HfZr2Se3Te3 in P3m1, at 4.5 GPa by HSEsol -> density of states within about 0.2 eV of the Fermi level 0.171 states/eV per atom